{"compound": "Ge4 Ti2 Y1", "space_group": "Immm", "method": "DFT-HSE06", "calculated band-gap energy [eV]": 0.0}
{"compound": "H6 Pd1 Rb2", "space_group": "Fm-3m", "method": "PBEsol0", "calculated band-gap energy [eV]": 5.2}